r²SCAN+U run on TbMn2O5 (Pbam) finished: spacing between the uppermost valence band and the next one of like spin = 0.00 eV